Relaxed structures from a DFT study of these cases:
- an N vacancy with added O near the interface of Si2N2O on Si(001)
- an N vacancy near the interface of Si2N2O on Si(001)

They can include metastable forms and reference structures, such as a clean host or a free molecule. Learned potentials proposed many of the starting structures, and made any amorphous part.

A periodic cell (H8N49O26Si161, charge -1), relaxed in r2SCAN:
244
Lattice="11.5491 0 0 0 11.5491 0 -0.0578 0.2343 28.0609" pbc="T T T"
O 7.358 7.477 0.115
N 11.343 0.208 0.161
N 3.513 3.342 0.356
Si 9.506 3.883 0.718
Si 6.544 11.477 0.664
Si 5.873 7.668 0.824
Si 1.389 0.345 0.895
Si 5.112 3.704 0.915
Si 1.399 7.806 0.86
Si 9.717 0.09 0.981
Si 10.5 7.814 0.977
Si 2.086 4.03 1.134
Si 1.905 9.825 2.044
Si 5.815 1.816 2.105
Si 9.63 5.873 2.057
Si 5.963 9.655 2.102
Si 5.57 5.739 2.152
Si 9.532 2.055 2.261
Si 1.927 6.008 2.333
Si 9.769 9.673 2.252
Si 1.673 2.104 2.415
Si 7.64 5.84 3.42
Si 3.9 9.777 3.383
Si 3.808 1.935 3.49
Si 7.624 2.001 3.595
Si 11.479 5.801 3.583
Si 7.791 9.633 3.569
Si 0.097 9.766 3.622
Si 3.822 5.949 3.674
Si 11.363 2.064 3.753
Si 7.695 0.047 4.917
Si 3.825 0.066 4.891
Si 3.829 3.91 4.869
Si 7.664 3.967 4.889
Si 7.68 7.719 4.91
Si 11.532 7.784 4.92
Si 3.861 7.913 4.91
Si 11.508 0.096 5.021
Si 11.472 3.981 5.053
Si 1.922 0.097 6.304
Si 5.751 0.085 6.263
Si 9.572 0.073 6.346
Si 1.924 3.93 6.278
Si 5.739 3.974 6.255
Si 9.531 3.977 6.347
Si 1.922 7.811 6.276
Si 5.761 7.83 6.296
Si 9.599 7.775 6.304
Si 5.751 2.04 7.611
Si 1.934 5.863 7.627
Si 5.724 5.884 7.649
Si 1.915 2.028 7.656
Si 9.567 2.028 7.676
Si 9.574 5.881 7.717
Si 1.892 9.725 7.664
Si 5.748 9.748 7.669
Si 9.566 9.701 7.699
Si 7.637 2.039 9.027
Si 11.522 2.035 9.004
Si 3.838 2.058 9.002
Si 0.008 5.847 9.006
Si 3.814 5.864 9.037
Si 3.819 9.747 9.034
Si 11.524 9.721 9.033
Si 7.627 5.899 9.057
Si 7.638 9.751 9.065
Si 7.629 0.141 10.421
Si 11.525 0.127 10.374
Si 3.823 0.162 10.378
Si -0.011 3.935 10.408
Si 3.804 3.942 10.426
Si 7.624 3.951 10.409
Si 0.005 7.769 10.361
Si 3.812 7.802 10.369
Si 7.617 7.83 10.42
Si 9.594 0.136 11.719
Si 1.905 0.202 11.744
Si 9.578 3.953 11.731
Si 9.613 7.798 11.677
Si 5.698 0.157 11.805
Si 1.89 3.934 11.835
Si 5.709 3.925 11.812
Si 1.916 7.819 11.753
Si 5.68 7.802 11.785
Si 9.645 9.728 13.008
Si 1.923 9.813 13.029
Si 9.594 2.038 13.112
Si 1.916 5.906 13.143
Si 5.712 5.856 13.147
Si 9.551 5.898 13.054
Si 5.62 9.754 13.105
Si 1.884 2.029 13.285
Si 5.685 2.043 13.272
Si 7.657 9.583 14.221
Si 11.465 6.031 14.382
Si 0.037 9.922 14.372
Si 7.711 1.975 14.517
Si 7.66 5.805 14.473
Si 11.431 2.126 14.595
Si 3.83 5.831 14.567
Si 3.697 9.82 14.554
Si 3.782 2.006 14.769
Si 7.667 11.411 15.597
Si 7.586 7.778 15.731
Si -0.03 8.03 15.662
Si 11.504 4.196 15.807
Si 3.732 7.831 15.792
Si 11.366 0.159 15.947
Si 7.8 3.914 15.902
Si 3.792 3.997 16.127
Si 3.897 11.591 16.218
Si 9.55 8.255 16.888
Si 5.94 10.667 16.941
Si 1.783 7.701 17.117
Si 5.65 8.164 17.082
Si 5.902 3.632 17.248
Si 9.345 11.174 17.177
Si 9.713 4.435 17.302
Si 1.737 4.565 17.309
N 2.947 0.223 17.675
Si 1.168 0.428 17.853
O 9.291 1.048 18.044
N 1.578 6.174 17.955
N 9.125 9.619 18.048
O 1.744 8.936 18.183
N 6.143 2.142 18.26
H 10.015 3.372 18.283
Si 9.782 6.596 18.422
O 5.351 7.238 18.427
O 1.351 3.592 18.554
N 6.295 4.655 18.638
Si 6.263 0.451 18.767
N 8.267 7.158 19.043
Si 1.229 10.129 19.172
Si 3.473 0.342 19.375
Si 5.433 5.929 19.414
Si 8.863 1.487 19.54
Si 1.485 2.25 19.461
Si 6.593 3.229 19.539
Si 8.326 8.837 19.48
N 11.045 7.069 19.57
Si 1.117 6.483 19.652
N 4.981 11.22 19.671
N 3.207 2.029 19.752
H 7.869 6.655 19.831
N 7.575 0.441 19.921
N 4.015 5.1 19.892
O 6.849 9.358 19.938
N 8.19 3.011 20.048
O 0.036 9.661 20.128
N 2.408 7.387 20.331
N 2.399 10.824 20.265
O 10.134 1.21 20.495
Si 3.971 3.411 20.532
Si 10.864 8.338 20.71
O 5.558 3.027 20.779
N 1.169 5.25 20.794
O 6.226 6.415 20.821
Si 5.564 9.98 20.788
N 9.243 8.723 20.945
N 0.759 2.496 21.048
Si 2.869 5.645 21.114
N 4.765 8.578 21.472
Si 7.544 0.279 21.631
Si 10.809 2.098 21.686
Si 3.095 8.037 21.728
Si 8.372 3.23 21.765
Si 1.341 3.926 21.814
N 3.025 3.923 21.801
O 9.971 3.501 21.901
Si 2.376 10.817 21.982
N 6.104 11.06 22.043
Si 5.917 7.404 22.11
H 7.552 4.345 22.221
O -0.011 8.063 22.151
N 8.783 10.927 22.353
N 8.043 1.709 22.545
Si 8.717 9.238 22.485
O 3.644 11.649 22.493
N 3.058 6.542 22.591
N 7.204 8.418 22.748
N 2.477 9.286 22.715
O 1.088 11.474 22.686
Si 5.099 0.264 23.168
N 10.754 1.395 23.279
H 6.056 2.461 23.324
Si 9.16 0.661 23.446
N 5.179 1.964 23.373
N 0.826 4.231 23.498
N 5.41 6.344 23.481
H 6.789 8.798 23.601
Si 11.137 8.004 23.716
Si 0.849 1.019 23.86
O 7.975 6.02 23.898
N 9.785 9.073 23.912
N 2.245 2.045 23.964
Si 3.795 5.908 23.991
N 10.548 6.453 23.976
Si 3.915 2.562 24.291
N 3.529 4.244 24.425
Si 2.231 9.33 24.41
Si 11.35 5.078 24.487
Si 1.931 3.598 24.646
Si 6.544 5.916 24.622
N 0.969 8.164 24.742
H 1.855 10.664 24.782
N 5.304 11.314 24.79
Si 9.231 5.893 24.86
N 8.527 11.49 24.924
N 9.903 4.309 25.055
H 5.092 10.373 25.097
O 6.572 4.406 25.223
Si 9.239 9.966 25.28
O 0.6 0.622 25.431
N 3.249 6.669 25.474
O 3.527 9.197 25.473
O 6.447 7.035 25.814
Si 1.554 6.982 25.867
Si 5.413 0.925 26.046
N 4.152 2.061 25.982
N 0.63 5.586 25.961
N 6.875 1.892 26.132
O 8.105 9.122 26.099
N 9.812 1.676 26.314
N 1.642 3.243 26.326
O 8.929 6.62 26.289
O 10.435 10.431 26.296
Si 8.27 0.923 26.367
Si 11.006 0.42 26.527
Si 9.786 3.369 26.461
Si 6.891 3.561 26.591
Si 7.713 7.65 26.618
Si 3.593 7.962 26.558
Si 2.959 2.44 27.137
Si 0.8 4.415 27.262
N 2.025 7.787 27.339
N 8.384 3.81 27.374
O 5.465 11.607 27.442
O 5.813 4.195 27.579
H 10.014 8.199 27.637
N 10.809 3.914 27.72
O 4.743 8.143 27.659
O 2.419 1.027 27.799
N 8.152 0.262 28.017

A periodic cell (H8N49O26Si161, charge -1), relaxed in r2SCAN:
244
Lattice="11.5491 0 0 0 11.5491 0 -0.0578 0.2343 28.0609" pbc="T T T"
O 7.345 7.456 0.111
N 11.337 0.224 0.159
N 3.508 3.355 0.356
Si 9.504 3.897 0.719
Si 6.535 11.492 0.669
Si 5.868 7.652 0.836
Si 1.388 0.352 0.886
Si 5.107 3.711 0.924
Si 1.391 7.795 0.876
Si 9.711 0.098 0.981
Si 10.495 7.81 0.98
Si 2.08 4.036 1.139
Si 1.905 9.825 2.036
Si 5.815 1.821 2.111
Si 9.63 5.873 2.069
Si 5.96 9.653 2.093
Si 5.571 5.732 2.173
Si 9.766 9.674 2.246
Si 9.532 2.06 2.259
Si 1.674 2.102 2.414
Si 1.926 6.003 2.35
Si 7.641 5.83 3.434
Si 3.899 9.768 3.379
Si 3.808 1.929 3.493
Si 7.627 1.997 3.598
Si 11.478 5.791 3.594
Si 7.789 9.623 3.563
Si 0.097 9.758 3.616
Si 3.821 5.94 3.689
Si 11.364 2.055 3.752
Si 3.828 0.054 4.889
Si 3.832 3.897 4.879
Si 7.669 3.955 4.899
Si 7.682 7.713 4.914
Si 11.534 7.777 4.922
Si 3.864 7.907 4.917
Si 7.697 11.585 4.914
Si 11.512 0.083 5.017
Si 11.476 3.967 5.058
Si 1.926 0.079 6.302
Si 5.755 0.067 6.261
Si 9.577 0.053 6.342
Si 1.928 3.911 6.285
Si 5.744 3.955 6.264
Si 1.925 7.797 6.28
Si 5.765 7.816 6.302
Si 9.603 7.761 6.307
Si 9.537 3.958 6.353
Si 5.758 2.017 7.615
Si 1.94 5.845 7.63
Si 1.921 2.005 7.659
Si 9.577 2.004 7.675
Si 5.731 5.866 7.655
Si 9.581 5.863 7.719
Si 1.898 9.709 7.668
Si 5.756 9.733 7.675
Si 9.573 9.685 7.702
Si -0.019 2.006 9.006
Si 3.845 2.029 9.005
Si 7.649 2.007 9.024
Si 0.015 5.822 9.009
Si 3.821 5.84 9.041
Si -0.017 9.7 9.037
Si 3.826 9.726 9.039
Si 7.636 5.873 9.062
Si 7.649 9.73 9.071
Si -0.014 0.101 10.382
Si 3.831 0.136 10.389
Si 7.646 0.118 10.432
Si -0.002 3.905 10.407
Si 3.812 3.912 10.426
Si 7.641 3.913 10.403
Si 0.016 7.744 10.36
Si 3.821 7.778 10.372
Si 7.631 7.805 10.422
Si 9.611 0.107 11.735
Si 9.591 3.909 11.733
Si 9.627 7.77 11.679
Si 5.712 0.127 11.81
Si 1.912 0.171 11.757
Si 1.897 3.893 11.835
Si 5.727 3.876 11.801
Si 1.924 7.791 11.755
Si 5.693 7.773 11.784
Si 9.568 5.859 13.043
Si 9.667 9.694 13.019
Si 1.924 9.779 13.04
Si 9.626 2.006 13.137
Si 5.743 5.808 13.12
Si 1.926 5.867 13.132
Si 5.635 9.724 13.109
Si 1.889 1.997 13.299
Si 5.691 2.008 13.283
Si 7.675 9.552 14.224
Si 11.476 5.981 14.374
Si 0.046 9.89 14.401
Si 7.726 1.937 14.516
Si 3.862 5.762 14.522
Si 7.68 5.774 14.462
Si 11.458 2.068 14.646
Si 3.709 9.787 14.551
Si 3.782 1.959 14.785
Si 7.692 11.378 15.603
Si 7.614 7.74 15.731
Si 3.788 7.758 15.717
Si -0.019 7.969 15.653
Si -0.018 4.169 15.828
Si 7.823 3.883 15.887
Si 11.435 11.644 16.021
Si 3.8 3.968 16.123
Si 3.882 11.542 16.248
Si 9.57 8.213 16.906
Si 5.948 10.636 16.925
Si 1.853 7.623 17.024
Si 5.666 8.133 17.06
Si 5.919 3.616 17.219
Si 9.379 11.138 17.179
Si 9.724 4.404 17.306
Si 1.759 4.55 17.349
N 2.954 0.151 17.709
O 9.306 1.017 18.045
N 1.659 6.176 18.011
O 1.915 8.948 17.96
N 9.116 9.582 18.046
Si 1.166 11.671 18.015
N 6.159 2.125 18.231
H 10.028 3.335 18.28
Si 9.771 6.555 18.446
O 5.342 7.214 18.417
O 1.382 3.552 18.575
N 6.311 4.633 18.625
Si 6.282 0.434 18.739
N 8.258 7.129 19.067
Si 3.475 0.278 19.38
Si 1.453 2.162 19.433
Si 5.485 5.917 19.402
Si 1.507 9.612 19.421
Si 8.879 1.468 19.533
Si 6.611 3.2 19.509
Si 8.327 8.818 19.48
N 11.015 6.992 19.623
Si 1.137 6.576 19.667
N 5.01 11.223 19.656
N 3.188 1.963 19.766
N 7.58 0.436 19.915
N 4.067 5.083 19.911
H 7.9 6.647 19.886
O 6.853 9.35 19.945
N 8.2 2.999 20.034
O -0.007 9.613 20.033
N 2.043 7.971 20.279
N 2.509 10.726 20.355
O 10.132 1.208 20.513
Si 3.982 3.304 20.503
O 5.567 2.977 20.748
Si 10.852 8.326 20.722
N 1.341 5.351 20.804
O 6.231 6.418 20.823
Si 5.564 9.994 20.767
N 0.727 2.552 21.022
N 9.227 8.709 20.959
Si 3.021 5.439 21.204
N 4.732 8.581 21.399
Si 7.535 0.285 21.624
Si 10.796 2.116 21.687
Si 8.358 3.233 21.75
Si 3.039 8.13 21.684
N 3.039 3.82 21.805
Si 1.321 3.948 21.789
O 9.953 3.519 21.907
N 6.088 11.073 22.042
Si 5.891 7.431 22.083
Si 2.425 10.839 22.057
H 7.525 4.346 22.188
O -0.032 8.124 22.188
N 8.77 10.935 22.356
N 8.033 1.718 22.54
N 3.097 6.584 22.457
Si 8.694 9.247 22.486
O 3.643 11.734 22.568
N 7.165 8.442 22.739
O 1.104 11.499 22.699
N 2.545 9.315 22.815
Si 5.122 0.305 23.184
N 10.747 1.411 23.278
Si 9.148 0.673 23.443
N 5.194 2.013 23.383
H 6.08 2.497 23.406
N 0.826 4.283 23.467
N 5.392 6.377 23.462
H 6.756 8.807 23.6
Si 11.103 8.046 23.741
Si 0.842 1.052 23.863
O 7.957 6.03 23.876
N 9.734 9.085 23.933
N 2.229 2.095 23.966
Si 3.778 5.975 23.952
N 10.532 6.48 23.97
Si 3.905 2.606 24.279
N 3.51 4.306 24.392
Si 11.334 5.104 24.47
Si 2.214 9.373 24.485
Si 1.918 3.649 24.643
Si 6.528 5.947 24.608
Si 9.212 5.912 24.843
N 0.925 8.217 24.78
H 1.816 10.706 24.826
N 5.332 11.351 24.802
N 8.51 11.52 24.928
N 9.893 4.33 25.041
H 5.138 10.407 25.11
O 6.551 4.446 25.229
Si 9.211 9.995 25.294
O 0.59 0.67 25.436
N 3.214 6.756 25.399
O 3.486 9.275 25.58
O 6.434 7.084 25.782
N 0.631 5.595 25.937
Si 1.524 7.011 25.862
N 4.146 2.105 25.97
Si 5.407 0.968 26.053
N 6.869 1.931 26.137
O 8.087 9.158 26.135
N 9.801 1.704 26.316
N 1.643 3.276 26.321
O 8.907 6.643 26.267
O 10.426 10.46 26.287
Si 8.259 0.954 26.371
Si 10.995 0.449 26.527
Si 9.777 3.397 26.455
Si 6.883 3.598 26.596
Si 7.697 7.672 26.614
Si 3.571 7.978 26.576
Si 2.952 2.462 27.133
Si 0.796 4.439 27.261
N 8.38 3.846 27.369
N 2.017 7.746 27.355
O 5.447 11.653 27.45
O 5.806 4.225 27.589
H 10.018 8.184 27.634
N 10.803 3.941 27.711
O 4.73 8.098 27.672
O 2.409 1.045 27.784
N 8.142 0.282 28.015

A periodic cell (H8N49O26Si161, charge +1), relaxed in HSE06:
244
Lattice="11.5491 0 0 0 11.5491 0 -0.0578 0.2343 28.0609" pbc="T T T"
O 7.345 7.485 0.092
N 11.327 0.23 0.165
N 3.505 3.328 0.371
Si 9.503 3.911 0.724
Si 6.546 11.497 0.674
Si 1.38 0.331 0.894
Si 5.102 3.695 0.939
Si 5.885 7.634 0.858
Si 1.359 7.763 0.908
Si 9.705 0.102 0.981
Si 10.474 7.805 1.01
Si 2.08 4.018 1.146
Si 1.891 9.805 2.041
Si 5.819 1.809 2.121
Si 9.623 5.866 2.091
Si 5.962 9.65 2.094
Si 5.584 5.714 2.189
Si 9.532 2.062 2.253
Si 9.757 9.68 2.256
Si 1.673 2.082 2.415
Si 1.922 5.98 2.367
Si 3.897 9.759 3.375
Si 3.808 1.914 3.488
Si 7.642 5.814 3.45
Si 7.631 1.991 3.598
Si 11.475 5.774 3.602
Si 7.784 9.619 3.57
Si 0.091 9.748 3.62
Si 11.361 2.042 3.747
Si 3.826 5.931 3.693
Si 3.827 0.044 4.887
Si 3.833 3.88 4.867
Si 7.672 3.939 4.901
Si 7.681 7.704 4.913
Si 11.531 7.764 4.918
Si 3.865 7.9 4.914
Si 7.699 11.581 4.913
Si 11.511 0.075 5.016
Si 11.477 3.947 5.053
Si 1.925 0.071 6.297
Si 5.757 0.062 6.257
Si 1.93 3.894 6.271
Si 5.742 3.937 6.25
Si 9.541 3.937 6.341
Si 9.602 7.748 6.298
Si 1.923 7.786 6.271
Si 5.767 7.802 6.299
Si 9.577 11.595 6.338
Si 5.761 2.01 7.611
Si 1.939 5.827 7.61
Si 5.734 5.842 7.637
Si 1.922 1.997 7.652
Si 9.578 1.996 7.669
Si 9.584 5.841 7.693
Si 1.897 9.698 7.654
Si 5.762 9.724 7.663
Si 9.575 9.674 7.685
Si 3.846 2.024 8.994
Si 7.655 2.008 9.019
Si 11.529 2.001 8.995
Si 0.011 5.799 8.981
Si 3.821 5.817 9.013
Si 7.647 5.833 9.031
Si 3.828 9.715 9.017
Si 11.528 9.689 9.019
Si 7.656 9.719 9.055
Si 0.004 7.721 10.319
Si 3.824 7.755 10.328
Si -0.02 0.092 10.359
Si 3.836 0.125 10.362
Si 7.657 0.115 10.408
Si -0.006 3.899 10.399
Si 3.814 3.905 10.417
Si 7.658 3.904 10.421
Si 7.642 7.764 10.362
Si 9.615 7.726 11.635
Si 9.614 0.103 11.725
Si 1.911 0.165 11.716
Si 5.715 7.725 11.709
Si 1.917 7.755 11.69
Si 5.723 0.126 11.772
Si 1.893 3.898 11.817
Si 5.726 3.882 11.797
Si 9.614 3.895 11.767
Si 1.907 9.741 12.943
Si 9.623 9.653 12.947
Si 5.694 9.675 12.987
Si 5.74 5.82 13.12
Si 1.921 5.874 13.117
Si 9.574 5.863 13.063
Si 9.651 1.977 13.174
Si 1.887 1.991 13.259
Si 5.718 2.005 13.254
Si 7.666 9.542 14.203
Si 3.765 9.694 14.335
Si 0.007 9.83 14.271
Si 11.497 5.99 14.397
Si 7.73 1.941 14.525
Si 3.841 5.795 14.52
Si 7.672 5.773 14.466
Si 3.785 1.983 14.707
Si 11.513 2.041 14.682
Si 7.658 11.368 15.588
Si 7.594 7.747 15.722
Si 3.796 7.813 15.729
Si 11.493 8.015 15.671
Si -0.012 4.182 15.849
Si 7.811 3.889 15.899
Si 3.831 11.427 15.909
Si 11.41 11.49 15.934
Si 3.809 3.99 16.089
Si 9.532 8.222 16.919
Si 5.866 10.68 16.914
Si 1.836 7.753 17.032
Si 5.668 8.17 17.076
Si 5.898 3.661 17.234
Si 9.349 11.118 17.175
Si 1.831 11.214 17.223
Si 9.72 4.418 17.314
Si 1.794 4.596 17.315
O 9.29 0.999 18.012
N 1.679 6.271 18.021
O 1.892 9.464 18.018
N 9.094 9.59 18.05
N 6.088 2.188 18.265
H 10.05 3.352 18.28
O 5.323 7.251 18.428
O 1.48 3.478 18.486
Si 9.758 6.574 18.46
N 1.936 0.657 18.614
N 6.311 4.682 18.626
Si 6.165 0.497 18.738
N 8.259 7.159 19.093
Si 1.722 2.211 19.45
Si 5.507 5.966 19.427
Si 8.855 1.458 19.495
Si 6.648 3.255 19.509
Si 8.3 8.852 19.478
N 11.02 7.028 19.635
N 4.862 11.211 19.61
Si 3.332 0.35 19.721
Si 1.109 6.536 19.682
Si 1.65 9.451 19.717
N 7.502 0.481 19.881
H 7.899 6.681 19.913
O 6.82 9.396 19.923
N 3.371 2.052 19.963
N 8.249 3.015 19.968
N 4.111 5.125 19.994
O 0.07 9.623 19.958
N 2.12 7.91 20.304
O 10.134 1.171 20.444
N 2.514 10.628 20.593
Si 4.126 3.412 20.665
Si 10.838 8.385 20.708
O 5.713 3.111 20.842
N 1.349 5.307 20.783
O 6.268 6.471 20.828
Si 5.531 10.016 20.762
N 0.81 2.488 20.948
N 9.232 8.799 20.935
Si 3.007 5.465 21.243
N 4.738 8.593 21.426
Si 7.504 0.34 21.599
Si 10.844 2.066 21.601
Si 8.438 3.263 21.685
O 10.048 3.494 21.783
Si 1.347 3.896 21.804
Si 3.095 8.132 21.799
N 3.063 3.875 21.876
N 6.036 11.142 21.995
H 7.695 4.435 22.124
Si 5.913 7.447 22.109
O -0.025 8.2 22.168
Si 2.426 10.781 22.282
N 8.723 10.98 22.338
N 8.05 1.769 22.488
N 3.071 6.586 22.501
Si 8.689 9.298 22.482
N 7.171 8.48 22.734
O 3.625 11.733 22.682
O 1.086 11.444 22.828
N 2.591 9.257 22.971
Si 5.133 0.335 23.222
N 10.757 1.42 23.215
Si 9.145 0.716 23.415
N 5.163 2.044 23.386
H 6.043 2.535 23.441
N 0.804 4.261 23.436
N 5.384 6.392 23.467
H 6.795 8.808 23.623
Si 11.096 8.072 23.737
Si 0.819 1.093 23.893
O 7.944 6.055 23.862
N 10.529 6.499 23.936
N 9.738 9.129 23.907
N 2.197 2.139 23.961
Si 3.777 5.981 23.992
Si 3.869 2.615 24.31
N 3.49 4.325 24.439
Si 11.314 5.101 24.423
Si 6.529 5.976 24.62
Si 2.19 9.349 24.635
Si 1.886 3.695 24.686
Si 9.205 5.944 24.824
N 0.879 8.207 24.829
N 5.39 11.366 24.816
H 1.764 10.689 24.914
N 8.525 11.573 24.905
N 9.874 4.359 25.02
H 5.194 10.424 25.125
O 6.548 4.486 25.25
Si 9.212 10.041 25.279
O 0.569 0.708 25.448
N 3.206 6.804 25.396
O 3.44 9.306 25.734
O 6.438 7.135 25.762
N 0.696 5.514 25.855
Si 1.513 6.981 25.867
N 4.127 2.086 25.973
Si 5.419 0.985 26.071
N 6.867 1.961 26.137
O 8.089 9.195 26.103
O 8.91 6.689 26.235
N 9.798 1.743 26.317
N 1.637 3.236 26.344
O 10.418 10.495 26.275
Si 8.261 0.987 26.372
Si 9.764 3.438 26.45
Si 10.979 0.481 26.542
Si 6.88 3.624 26.61
Si 7.701 7.715 26.601
Si 3.539 7.955 26.65
Si 2.944 2.433 27.157
Si 0.803 4.416 27.261
N 8.377 3.88 27.371
N 1.978 7.67 27.384
O 5.456 11.672 27.459
O 5.793 4.218 27.603
N 10.791 3.992 27.695
O 4.703 8.023 27.73
H 10.008 8.173 27.66
O 2.407 1.014 27.795
N 8.145 0.298 28.005

A periodic cell (H8N49O26Si161, net moment 1 μB), relaxed in HSE06:
244
Lattice="11.5491 0 0 0 11.5491 0 -0.0578 0.2343 28.0609" pbc="T T T"
O 7.343 7.499 0.091
N 11.326 0.23 0.167
N 3.506 3.33 0.378
Si 9.504 3.911 0.733
Si 6.546 11.503 0.678
Si 1.379 0.335 0.892
Si 5.102 3.697 0.944
Si 5.882 7.64 0.856
Si 1.362 7.766 0.909
Si 9.703 0.101 0.98
Si 10.477 7.802 1.009
Si 2.082 4.019 1.153
Si 1.892 9.806 2.039
Si 5.82 1.811 2.126
Si 9.625 5.865 2.095
Si 5.96 9.651 2.093
Si 5.585 5.718 2.188
Si 9.531 2.058 2.256
Si 9.756 9.677 2.252
Si 1.673 2.081 2.417
Si 1.924 5.981 2.369
Si 3.895 9.753 3.373
Si 3.808 1.908 3.489
Si 7.642 5.809 3.451
Si 7.632 1.985 3.602
Si 11.477 5.768 3.603
Si 7.783 9.612 3.566
Si 0.091 9.741 3.615
Si 11.362 2.034 3.748
Si 3.827 5.926 3.694
Si 3.833 3.874 4.868
Si 7.672 3.933 4.902
Si 7.681 7.698 4.912
Si 11.532 7.758 4.915
Si 3.864 7.894 4.914
Si 3.825 11.583 4.884
Si 7.698 11.57 4.911
Si 11.512 0.064 5.012
Si 11.477 3.939 5.053
Si 1.924 0.057 6.295
Si 1.93 3.883 6.272
Si 5.742 3.925 6.251
Si 9.542 3.926 6.341
Si 9.603 7.738 6.294
Si 1.922 7.775 6.27
Si 5.765 7.791 6.297
Si 5.753 11.594 6.25
Si 9.579 11.579 6.331
Si 1.92 1.981 7.648
Si 5.755 1.99 7.602
Si 1.937 5.816 7.611
Si 5.732 5.831 7.636
Si 9.582 1.976 7.659
Si 9.585 5.831 7.69
Si 1.895 9.684 7.655
Si 5.758 9.709 7.66
Si 9.576 9.66 7.682
Si 3.843 2.004 8.989
Si 7.654 1.973 8.998
Si 11.528 1.982 8.993
Si 0.009 5.786 8.981
Si 3.82 5.803 9.013
Si 7.647 5.82 9.026
Si 3.826 9.696 9.018
Si 7.654 9.698 9.046
Si 11.527 9.672 9.02
Si 0.002 7.705 10.324
Si 3.822 7.738 10.333
Si 3.832 0.106 10.361
Si 7.656 0.088 10.401
Si -0.007 3.881 10.392
Si 3.812 3.885 10.409
Si 7.658 3.868 10.382
Si 7.641 7.75 10.362
Si -0.021 11.623 10.36
Si 9.611 7.706 11.639
Si 1.909 0.144 11.719
Si 9.596 3.856 11.735
Si 1.915 7.733 11.697
Si 5.716 7.704 11.71
Si 9.608 11.62 11.721
Si 5.723 0.098 11.766
Si 5.741 3.848 11.762
Si 1.891 3.885 11.812
Si 9.553 5.814 13.027
Si 9.634 9.629 12.963
Si 1.908 9.72 12.951
Si 5.683 9.654 12.997
Si 5.753 5.772 13.084
Si 1.921 5.852 13.126
Si 5.722 1.986 13.232
Si 9.64 1.95 13.156
Si 1.884 1.976 13.252
Si 7.665 9.532 14.204
Si 0.021 9.809 14.299
Si 7.667 5.758 14.449
Si 11.465 5.944 14.363
Si 3.756 9.681 14.359
Si 7.725 1.928 14.518
Si 3.871 5.762 14.492
Si 3.799 1.964 14.681
Si 11.494 2.004 14.663
Si 11.452 7.946 15.632
Si 7.658 11.359 15.591
Si 7.58 7.734 15.716
Si 3.82 7.76 15.701
Si 11.515 4.133 15.818
Si 7.8 3.882 15.893
Si 3.802 11.444 15.915
Si 11.44 11.486 15.958
Si 3.8 3.958 16.068
Si 1.808 7.249 16.71
Si 9.519 8.219 16.904
Si 5.85 10.689 16.904
Si 5.657 8.179 17.067
Si 5.884 3.659 17.228
Si 9.362 11.118 17.168
Si 9.716 4.414 17.298
Si 1.766 4.498 17.291
Si 1.842 11.255 17.302
O 9.295 0.995 18.018
N 1.655 6.102 18.029
N 9.093 9.587 18.043
O 1.954 9.771 18.096
N 6.084 2.197 18.274
H 10.032 3.352 18.272
Si 9.766 6.581 18.449
O 5.334 7.268 18.43
O 1.438 3.456 18.512
N 6.301 4.692 18.617
Si 6.165 0.504 18.733
N 1.954 0.752 18.653
N 8.269 7.158 19.101
Si 5.51 5.982 19.422
Si 8.861 1.47 19.494
Si 1.741 2.239 19.501
Si 6.646 3.271 19.507
Si 8.306 8.856 19.475
Si 1.127 6.547 19.647
N 11.037 7.051 19.606
N 4.864 11.233 19.611
Si 3.332 0.383 19.743
Si 1.672 9.521 19.688
N 7.504 0.495 19.883
H 7.922 6.682 19.927
O 6.829 9.41 19.931
N 3.389 2.08 20.038
N 8.248 3.028 19.967
N 4.119 5.148 20.006
O 0.088 9.652 19.985
N 2.13 7.943 20.262
O 10.139 1.205 20.453
N 2.53 10.667 20.636
Si 4.14 3.447 20.699
Si 10.862 8.399 20.693
N 1.348 5.343 20.797
O 6.271 6.488 20.828
Si 5.528 10.035 20.753
O 5.732 3.152 20.859
N 9.248 8.808 20.928
N 0.818 2.522 20.994
Si 3.006 5.502 21.24
N 4.738 8.617 21.427
Si 7.499 0.354 21.596
Si 10.844 2.1 21.614
Si 8.43 3.277 21.683
O 10.037 3.52 21.799
Si 1.352 3.941 21.82
Si 3.083 8.163 21.771
N 3.07 3.923 21.902
N 6.03 11.159 21.997
H 7.686 4.447 22.125
Si 5.91 7.468 22.101
O -0.024 8.185 22.165
Si 2.425 10.803 22.307
N 8.719 10.994 22.337
N 8.044 1.783 22.491
N 3.073 6.623 22.497
Si 8.696 9.309 22.468
N 7.177 8.492 22.729
O 3.618 11.729 22.783
O 1.08 11.462 22.851
N 2.574 9.265 22.97
Si 5.145 0.342 23.241
N 10.751 1.445 23.227
Si 9.143 0.731 23.41
N 5.168 2.054 23.395
H 6.043 2.558 23.42
N 0.81 4.295 23.458
N 5.383 6.408 23.465
H 6.797 8.835 23.61
Si 11.097 8.078 23.73
Si 0.815 1.118 23.9
O 7.942 6.065 23.866
N 9.743 9.142 23.899
N 2.196 2.163 23.97
Si 3.773 6.002 23.981
N 10.524 6.51 23.952
Si 3.87 2.63 24.309
Si 11.313 5.119 24.445
N 3.499 4.345 24.453
Si 6.524 5.991 24.618
Si 2.185 9.354 24.63
Si 1.895 3.715 24.692
Si 9.199 5.95 24.83
N 0.873 8.214 24.832
N 5.431 11.375 24.834
H 1.749 10.687 24.928
N 8.531 11.585 24.905
N 9.873 4.369 25.034
H 5.204 10.44 25.142
O 6.551 4.504 25.26
Si 9.217 10.051 25.269
N 3.2 6.815 25.397
O 0.572 0.732 25.458
O 3.443 9.317 25.729
O 6.434 7.152 25.761
N 0.68 5.537 25.886
Si 1.508 6.995 25.872
N 4.127 2.094 25.975
Si 5.425 1 26.078
N 6.871 1.975 26.147
O 8.099 9.204 26.101
O 8.9 6.692 26.244
N 9.796 1.752 26.33
O 10.422 10.504 26.271
Si 8.261 0.994 26.372
N 1.641 3.257 26.351
Si 10.979 0.49 26.542
Si 9.765 3.445 26.459
Si 6.884 3.638 26.616
Si 7.699 7.727 26.598
Si 3.539 7.967 26.645
Si 2.944 2.442 27.156
Si 0.801 4.428 27.273
N 8.378 3.89 27.382
N 1.981 7.687 27.387
O 5.449 11.692 27.471
O 5.793 4.225 27.609
N 10.793 3.99 27.708
O 4.701 8.031 27.729
H 10.014 8.166 27.658
O 2.403 1.023 27.794
N 8.143 0.299 28.005
